According to r2SCAN+SOC, orthorhombic SrLaAuS<sub>3</sub> [Cmcm] has a V/N of 25 Å³/atom.
According to HSE06, Ag2CuZn [C2/m] has a density of electronic states g(E) within roughly 0.2 eV on either side of the Fermi level of 0.212 states/eV per atom and a ⟨v<sub>F</sub>⟩ of 13.68 10⁵ m/s.
According to PET-OMAD-S (machine-learned potential), tetragonal Mg<sub>2</sub>CuGaS<sub>4</sub> [I-42m] has a V/N of 20 Å³/atom.
According to WC, monoclinic K<sub>2</sub>WO<sub>2</sub>F<sub>4</sub> [C2/m] has a calculated bandgap energy of 2.5 eV.
At the PET-OMAD-S (machine-learned potential) level, orthorhombic MgCdSSe [Pmm2] shows a directionally averaged lattice thermal conductivity κ<sub>L</sub> at room temperature of 6.891 W/m·K and an average κ<sub>L</sub> at room temperature (isotopically pure) of 7.089 W/m·K.
At the PET-OMat-S (machine-learned potential) level, rhombohedral ScSbO<sub>3</sub> [R3m] shows a V/N of 15 Å³/atom.
At the CHGNet 0.3.0 (machine-learned potential) level, trigonal LiRuF<sub>6</sub> [P312] ((11-20) plane strained biaxially by +3%) (remark: without LO-TO splitting) shows a top zone-centre optical mode of 595 cm⁻¹.
At the HSE06+D3(BJ) level, trigonal Zr<sub>2</sub>S<sub>2</sub>SeTe [P3m1] shows a ΔE<sub>f</sub> of -1.6 eV/atom.